Simulation summary

Crystal  Space group  System  Functional  Remark  Result
4H-SiC  P63mc  Ti on Si's site next to interstitial H, 4H polytype, charge 0, spin 1/2, on the quasi-cubic site of Si, about Cs symmetry, nucleus: C with 4 Si at 1.89 to 1.91 Å, 5.15 Å from the atom with the most spin  HSE06 hybrid DFT  this charge is never the stable one  A_iso(¹³C) 8.39 MHz; anisotropic ¹³C HFC A_aniso (A∥ = A_iso + 2A_aniso) 1.03 MHz; Voronoi atomic spin population ρ 0.010 electrons; site-projected net spin of s character (PAW sphere) 0.001 electrons; l = 1 component of the spin population in the atom's PAW sphere 0.005 electrons
cubic diamond (C)  -  substitutional palladium atom, charge +1, spin 1/2, about C3v symmetry, nucleus: C with 4 C at 1.52 to 1.55 Å, 2.25 Å from the atom with the most spin, mean of 3 alike  DD-PBE0 on HSE06 geometries  -  A_iso(¹³C) 36.8 MHz; anisotropic ¹³C HFC A_aniso (A∥ = A_iso + 2A_aniso) 4.25 MHz; Voronoi atomic spin population ρ 0.035 electrons